First-principles data

Formula & Symmetry & System & Theory & Result \\
\hline
Li3AgCl3Br & I4mm & -2% uniaxial strain along [110] & DFT-PBE & min. optical phonon freq. at Γ (imag. as negative) 42.95 cm^-1; average electronic part of the relative permittivity 3.343 \\
tetragonal perovskite BaTiO₃ & - & - & DFT-PBEsol & min. optical phonon freq. at Γ (imag. as negative) -117.0 cm^-1 \\
Sb2TaNbS8 & - & sheet, +1% biaxial strain in its plane & DFT-PBE & min. optical phonon freq. at Γ (imag. as negative) -65.28 cm^-1 \\
AlB2-type ScB₂ & - & -1.5% uniaxial strain along [1-100], other dimensions held & DFT-PBEsol & min. optical phonon freq. at Γ (imag. as negative) 432.1 cm^-1 \\
Ba₂HfVO₆ & P4/mmm, #123 & - & PET-OMat-S (machine-learned potential) & min. optical phonon freq. at Γ (imag. as negative) -372.1 cm^-1 \\
YSc₆InN₈ & C2/m, #12 & - & PET-OMAD-S (machine-learned potential) & min. optical phonon freq. at Γ (imag. as negative) 126.8 cm^-1 \\
Ca₃PSb & Pmm2, #25 & - & DFT-PBEsol & min. optical phonon freq. at Γ (imag. as negative) 66.04 cm^-1 \\
3C-SiC & - & +2.4% uniaxial strain along [001] & rSCAN & min. optical phonon freq. at Γ (imag. as negative) 786.6 cm^-1 \\
BN & - & 2D sheet, +3% biaxial strain in its plane & DFT-r2SCAN & min. optical phonon freq. at Γ (imag. as negative) 832.1 cm^-1 \\
Sn₅Si₃ & P3m1, #156 & - & SevenNet-l3i5 (machine-learned potential) & min. optical phonon freq. at Γ (imag. as negative) 25.52 cm^-1 \\
MgGeN₂ & R3m, #160 & +2% biaxial strain in the (0001) plane, other dimensions held & DFT-PBE & min. optical phonon freq. at Γ (imag. as negative) 159.2 cm^-1 \\
TaWCN & P6̄, #174 & - & PET-OMat-S (machine-learned potential) & min. optical phonon freq. at Γ (imag. as negative) 123.5 cm^-1 \\
MoSiC₂ & P6₃mc, #186 & - & MACE-MPA-0 (machine-learned potential) & min. optical phonon freq. at Γ (imag. as negative) 80.56 cm^-1 \\
SnSiO₄ & Cmmm, #65 & on the lattice of TiSiO4 & DFT-PBEsol & min. optical phonon freq. at Γ (imag. as negative) -37.90 cm^-1; average electronic part of the relative permittivity 3.779; directionally averaged long-wavelength refractive index 1.944 \\
CsW2N6 & Fd-3m & - & PET-OMAD-S (machine-learned potential) & min. optical phonon freq. at Γ (imag. as negative) -141.1 cm^-1 \\
BSb & - & 2D sheet & DFT-PBEsol & min. optical phonon freq. at Γ (imag. as negative) 101.2 cm^-1 \\